Computed values

Sr2AgAl7 (space group P4mm) by r2SCAN → formation energy -0.29 eV per atom
Cs3Cr2Cl9 (space group P63/mmc) by r2SCAN+U+rVV10 → formation energy -1.89 eV per atom
PrRh2Ge2 (space group I4/mmm) by r2SCAN → formation energy -0.95 eV per atom
CsNaPtH6 (space group P312) by r2SCAN → formation energy -0.40 eV per atom
Pd6GaAl (space group Cmmm) by r2SCAN → formation energy -0.57 eV per atom
LaHo2TaO7 (space group Cmcm) by r2SCAN → formation energy -3.75 eV per atom
C4H12Cu2F4N2O4 (space group C2/c) by r2SCAN+rVV10 → formation energy -0.86 eV per atom
CsCr(PO4)2 (space group P-3) by r2SCAN+U → formation energy -2.23 eV per atom
MgThNpO6 (space group P-31c) by r2SCAN+U → formation energy -3.35 eV per atom
LaPdAuGe2 (space group I-4m2) by r2SCAN → formation energy -0.77 eV per atom
Rb3BiCd2O6 (space group C2/m) by r2SCAN → formation energy -1.36 eV per atom
Y3Cu2In4 (space group C2/m) by r2SCAN → formation energy -0.50 eV per atom
SrNiF5 (space group P212121) by r2SCAN+U → formation energy -2.93 eV per atom
C11H20N2O3 (space group P1) by r2SCAN+rVV10 → formation energy -0.32 eV per atom
terbium oxyselenide (Tb2O2Se) (space group P-3m1) by r2SCAN → formation energy -3.44 eV per atom
CaLa4Ru2 (space group P21/m) by r2SCAN → formation energy -0.20 eV per atom
CaEu2V2O8 (space group R-3m) by r2SCAN → formation energy -3.08 eV per atom
WRh2Ir (space group Cmcm) by r2SCAN → formation energy -0.32 eV per atom
C6H10N4O (space group P-1) by r2SCAN+rVV10 → formation energy -0.17 eV per atom
Fe6IrGe (space group P4/mmm) by r2SCAN → formation energy -0.07 eV per atom
Ca3Ag8Ga3 (space group Immm) by r2SCAN → formation energy -0.21 eV per atom
ScMg3Pt4 (space group Pmma) by r2SCAN → formation energy -1.02 eV per atom
Ti2PdIn (space group P4/mmm) by r2SCAN → formation energy -0.42 eV per atom
Ti3VMo (space group P21/m) by r2SCAN → formation energy -0.05 eV per atom
Li2CuMgF6 (space group P1) by r2SCAN → formation energy -2.94 eV per atom
Co6Ge2B (space group Amm2) by r2SCAN → formation energy -0.03 eV per atom
PbZnCoF6 (space group P-31c) by r2SCAN+U → formation energy -2.50 eV per atom
MgRhIr2B (space group P4/mmm) by r2SCAN → formation energy -0.35 eV per atom
AgCd3(CO3)4 (space group C2) by r2SCAN → formation energy -1.31 eV per atom
TaNi6In (space group P4/mmm) by r2SCAN → formation energy -0.24 eV per atom
Y3Ni2Ga9 (space group Immm) by r2SCAN → formation energy -0.62 eV per atom
RbGd2CuSeS3 (space group Cmcm) by r2SCAN → formation energy -1.85 eV per atom